{"formula": "YIn3AlN5", "sg": "R3m", "xc": "HSE06 hybrid DFT", "calculated lowest direct band-gap energy E_dir [eV]": 1.333, "harmonic mean of the directional hole effective masses [m_e]": 0.528}
{"formula": "zinc aluminum selenide", "sg": "R-3m", "case": "+1% equibiaxial strain in (0001)", "xc": "r2SCAN+D4", "calculated lowest direct band-gap energy E_dir [eV]": 1.699, "experiment": "unstrained ZnAl2Se4 (I-4): band gap = 3.5 eV (single crystal, 298 K)"}
{"formula": "SnGe3Si6", "sg": "Imm2", "case": "+1.5% shear strain between [001] and [010]", "xc": "HSE06 hybrid DFT", "calculated lowest direct band-gap energy E_dir [eV]": 0.706, "strain energy per atom [meV/atom]": 1.063, "τ [GPa]": 1.046}
{"formula": "SnI2O3S2", "sg": "P3121", "xc": "LAK", "calculated lowest direct band-gap energy E_dir [eV]": 1.546}